Computed values

compound; case; method; remark; result
α-cristobalite SiO2(101) terminated by 4.9 non-geminal single silanol groups per nm²; "reaction O-Hf(NEt2)3* → O-Hf(NEt2)(NEtCHMe)* + HNEt2 (hydrogen transfer between ligands; following O-H* + Hf(NEt2)4 → O-Hf(NEt2)3* + HNEt2; the grafted Hf is bonded to one O and one OH of the surface), 1.63 nm² cell"; transition-state theory on ωB97M-V//r2SCAN+rVV10; "not checked against measurements; the products lie above the transition state"; "log10 of the rate constant of crossing the barrier in s⁻¹ (100 °C) -8.4; log10 of the rate constant of crossing the barrier in s⁻¹ (200 °C) -3.9; log10 of the rate constant of crossing the barrier in s⁻¹ (300 °C) -0.9; log10 of the rate constant of crossing the barrier in s⁻¹ (400 °C) 1.2"
amorphous Al2O3 with 7.2 OH per 100 Å² of surface; "reaction [CH3O3S]* + MoCl5 → Cl* + [CH3O3S]MoCl4 at a full inhibitor layer of methanesulfonic acid (bound by MeSO3H + OH* → CH3SO3* + H2O; 3.6 per nm²), 1.11 nm² cell"; HSE06-D3(BJ)//r2SCAN+rVV10; "not checked against measurements; from a constrained structure, not a true saddle; one patch of a glass that a learned potential made; the slab has a lower form; the true top may be higher"; "transition-state energy (relative to the separated reactants) 0.12 eV; activation barrier (from the adsorbed state) 1.35 eV"